First-principles data

Within RPBE, Cl at the (20-21)[1-210] symmetric tilt grain boundary in hcp Ru (1.39 solute atoms per nm²) (remark: the same calculation in r2SCAN missed its lab check) is found to have a strongest-binding-site segregation energy, relative to the most stable site in bulk Ru (negative if bound) of -1.34 eV.